{"formula": "Y9Mg3C2", "sg": "P-3m1, trigonal", "xc": "r2SCAN meta-GGA", "average Bader charge of Y [e]": 1.16, "average Bader charge of Mg [e]": -1.57, "average Bader charge of C [e]": -2.52}
{"formula": "LiBaSb", "sg": "P6_3/mmc, hexagonal", "xc": "r2SCAN+rVV10", "hole effective mass m_h* in the (001) plane [m_e]": 0.50, "hole effective mass along [001] [m_e]": 0.33}